Calculated properties

formula, system, functional, remark, Ir-C distance in the transition state (breaking bond) [Å], magnitude of the transition state's imaginary frequency (rigid slab) [cm-1], net Bader charge on the adsorbate in the transition state [e], zero-point correction to the forward barrier [eV]
reaction Ir(EtCp)(cod)* → Ir(cod)* + (EtCp)* on Ir(111), "cod: 1,5-cyclooctadiene", rev-vdW-DF2, the saddle is mainly another motion than the bond's breaking, 2.20, 42, 0.39, -0.12
the reaction Ir(cyclo[C(CHCH3)CHCHCHCH])* → Ir* + cyclo[C(CHCH3)CHCHCHCH]* on Al/Ir-terminated IrAl(110), -, rev-vdW-DF2, a much lower path may exist, 3.49, 55, -1.82, -0.07
reaction Ir(acac)(CO)* → Ir(CO)* + acac* on Si-terminated IrSi(011) (axes b < a < c), acac: acetylacetonate, rev-vdW-DF2, "the barrier may be far too high, as the path may not begin at the reactant's lowest pose", 2.76, 150, -1.57, -0.07